Formula; Space group; Case; Method; Density of states within about 0.4 eV of the Fermi level [states/eV per atom]
hafnium telluride (HfTe₂); P3̄m1, trigonal; V_Te⁰ center, 27 atoms/cell; PBE+D3(BJ); 0.370